crystal, symmetry, case, method, remark, result
AgInS2O8, C2/m, -, r2SCAN meta-GGA, -, distance to the next valence band 0.16 eV
RhCoCaGe2, I-4m2, -, r2SCAN meta-GGA, -, shear modulus 63.7 GPa; Young's modulus 158 GPa; Poisson ratio 0.24; density 6.78 g/cm³; hydrostatic bulk modulus 99.9 GPa; universal anisotropy index 0.10
CaAlSiO5H, P212121, -, HSE06 hybrid DFT, -, calculated band gap 7.35 eV
In2Y6N, Fm-3m, -, r2SCAN meta-GGA, -, states at the Fermi level 0.81 per eV per atom
Mo3RbTe3, P63/m, -, r2SCAN+rVV10, -, mean Bader basin volume (Rb) 27.6 Å³; mean Bader basin volume (Mo) 15.3 Å³; mean Bader basin volume (Te) 39.8 Å³
Na3YPu2Te6, C2/m, -, r2SCAN+rVV10, -, formation energy -1.44 eV per atom
SnBi2Se4, R-3m, -, r2SCAN+rVV10, -, bulk modulus 37 GPa
SnSc6Ge2Te3, C2/m, -, r2SCAN meta-GGA, -, plasma frequency 1.98 eV; rms Fermi velocity 4.81 ×10⁵ m/s; resistivity times mean free path 62.7 ×10⁻¹⁶ Ω m²; lowest plasma frequency 1.84 eV; highest plasma frequency 2.17 eV; resistivity times mean free path along best axis 53.9 ×10⁻¹⁶ Ω m²
Hf6PdBi2, P-62m, -, r2SCAN meta-GGA, -, volume 21.9 Å³ per atom
Ag5CuPd2, Pbam, -, r2SCAN meta-GGA, -, permittivity at 633 nm (ε1) -9.4; permittivity at 633 nm (ε2) 12
C16H16Se2, P21/c, -, r2SCAN+rVV10, -, electron density of states mass 8.1 m_e; effective density of conduction states at 300 K 5.8e+20 per cm³; distance to the next conduction band 0.00 eV; hole mass 5.2 m_e; hole density of states mass 4.0 m_e; effective density of valence states at 300 K 2e+20 per cm³
Zn17HfCa, R3m, -, r2SCAN meta-GGA, -, interband ε2 (0.5 eV) 125; interband ε2 (0.75 eV) 78; interband ε2 (1 eV) 52; interband ε2 (1.25 eV) 34; interband ε2 (1.5 eV) 33; interband ε2 (2 eV) 28
GaFeRh2, P4/mmm, -, r2SCAN meta-GGA, -, plasma frequency 2.60 eV; rms Fermi velocity 3.36 ×10⁵ m/s; resistivity times mean free path 27.4 ×10⁻¹⁶ Ω m²; lowest plasma frequency 2.28 eV; highest plasma frequency 2.74 eV; resistivity times mean free path along best axis 25.7 ×10⁻¹⁶ Ω m²
SnRuCa, P4/nmm, -, r2SCAN meta-GGA, -, resistivity times mean free path along worst axis 99.5 ×10⁻¹⁶ Ω m²
Ga2Pt2Rh, P-3m1, -, r2SCAN meta-GGA, -, states at the Fermi level per eV per atom of its element (Rh 4d) 0.29; states at the Fermi level per eV per atom of its element (Pt 5d) 0.14; states at the Fermi level per eV per atom of its element (Ga 4s) 0.027; states at the Fermi level per eV per atom of its element (Ga 4p) 0.11
MgHoCsCl6, P312, -, r2SCAN+rVV10, -, formation energy -2.48 eV per atom
Ga2PdRh3, Pmc21, -, r2SCAN meta-GGA, -, permittivity at 633 nm (ε1) -10; permittivity at 633 nm (ε2) 27
ULi2Cl6, P-31c, -, r2SCAN+rVV10, -, hole mass (in the ab plane) 15 m_e
Sn2Al2Au6Ba, P-1, -, r2SCAN meta-GGA, -, quadrupole coupling size (Al) 12.5 MHz; highest NQR line (Al) 3.53 MHz; field gradient Vzz (Sn) -10.8 ×10²¹ V/m²; field gradient's asymmetry (Sn) 0.60
C5H6N2O4, P-1, -, r2SCAN+rVV10 shifted to the HSE06 gap, -, onset of direct absorption at 1 per μm 5.74 eV; calculated onset above band gap 0.85 eV; onset of direct absorption at 10 per μm 6.14 eV; direct absorption at 589 nm 0.00 per μm; efficiency of an ideal solar cell 0.5 μm thick by direct absorption 0.0 %
Co4Ga, I4/m, -, r2SCAN meta-GGA, -, colour CIELAB (L*) 82; colour CIELAB (a*) 1; colour CIELAB (b*) 4; colour CIELAB (C*) 4
AlZn3Sr3, C2/m, -, r2SCAN meta-GGA, -, nearest neighbours (Zn–Zn) 2.61 Å; nearest neighbours (Zn–Al) 2.65 Å; nearest neighbours (Sr–Zn) 3.24 Å
Fr3LaNb2O8, P-3m1, -, r2SCAN meta-GGA, -, "electrons per atom (filled shells, La 5d) 1.1; band centre from the valence band top (filled shells, La 5d) -1.99 eV; electrons per atom (filled shells, La 4f) 0.2; band centre from the valence band top (filled shells, La 4f) -1.10 eV; electrons per atom (filled shells, Nb 4d) 2.8; band centre from the valence band top (filled shells, Nb 4d) -2.27 eV"
RhBaSiN, P4/nmm, -, r2SCAN meta-GGA, -, "electrons per atom (filled shells, Ba 5p) 6.0; band centre from the Fermi level (filled shells, Ba 5p) -12.90 eV; electrons per atom (filled shells, Rh 4d) 8.5; band centre from the Fermi level (filled shells, Rh 4d) -2.94 eV; electrons per atom (filled shells, Si 3p) 2.2; band centre from the Fermi level (filled shells, Si 3p) -4.07 eV"
ZrHfAsP, P63mc, -, r2SCAN meta-GGA, "metallic, and in good metals electrons carry most of the heat", electronic thermal conductivity by Wiedemann Franz at 300 K 28 W/(m K); bulk over shear modulus 1.64; longitudinal sound speed 5.57 km/s; transverse sound speed 3.23 km/s; mean sound speed 3.58 km/s; Debye temperature 399 K; minimum lattice thermal conductivity 0.94 W/(m K)
Al5TlAc5, P-6m2, -, r2SCAN meta-GGA, -, interband ε2 (0.5 eV) 61; interband ε2 (0.75 eV) 52; interband ε2 (1 eV) 44; interband ε2 (1.25 eV) 41; interband ε2 (1.5 eV) 34; interband ε2 (2 eV) 27
NpCd2PbO6, R3, -, r2SCAN shifted to the HSE06 gap, -, refractive index at 589 nm (across c) 2.48; refractive index at 589 nm (along c) 2.46
Y2SnSi, P21/m, -, r2SCAN meta-GGA, -, reflectance (450 nm) 45 %; reflectance (550 nm) 44 %; reflectance (633 nm) 41 %; reflectance (650 nm) 41 %
V2Co3Rh3, Pmmm, -, r2SCAN meta-GGA, -, absorption of a small sphere in water (400 to 700 nm) 7.6 μm²/μm³; absorption of a small sphere in water (700 to 1350 nm) 2.5 μm²/μm³
IrRuLaSi2, I-4m2, Mössbauer hyperfine parameters of 193Ir, r2SCAN meta-GGA, -, isomer shift against Ir metal (Ir) 0.14 mm/s
Mg8RuIn2, Immm, -, r2SCAN meta-GGA, -, calculated band gap 0.00 eV
Fe4EuKP4, P4/mmm, -, r2SCAN meta-GGA, -, nearest neighbours (Fe–P) 2.26 Å; nearest neighbours (Eu–P) 3.14 Å; nearest neighbours (K–P) 3.42 Å